Simulation summary

- OH-terminated α-cristobalite SiO2(101) with 4.9 OH nm⁻² as single silanols, reaction La-O-H* + GaMe3 → La-O-GaMe2* + CH4 (next cycle's ligand exchange; following O-H* + LaCp3 → O-La(C5H5)2* + CpH and then O-La(C5H5)2* + H2O → O-La(C5H5)(OH)* + CpH and then O-La(C5H5)(OH)* + H2O → O-La(OH)2* + CpH; the grafted La is bonded to two O and two OH of the surface), 1.63 nm² supercell: r²SCAN+rVV10 (remark: this method missed its lab check on barriers; the starting surface has a lower form) forward barrier from the adsorbed state 1.39 eV, E_TS relative to the separated reactants -0.02 eV, ΔE‡_rev (adsorbed products → TS) 1.28 eV